Calculations on a surface Zr atom (bonded to 6 O, and to S of the adsorbate; 1.3 Å below the adsorbate-free surface's top heavy atom) beside reacted MeSH (split into CH3S (on Zr) and H (on O)) on clean m-ZrO₂(1̄11) (areal coverage of 0.75 per square nanometer) with PBEsol ΔSCF on r2SCAN+rVV10 geometries (remark: its lab check passed, but had no case like this; other products may be lower; less sure for a transition metal in a compound) yield a Zr 3d5/2 core-level shift with respect to the substrate line of -0.19 eV.